hafnium monosilicide (HfSi), (001) surface slab, roughly 8 angstroms thick | DFT (PBEsol) | electronic density of states near the Fermi level (within about 0.2 eV) 0.766 states/eV per atom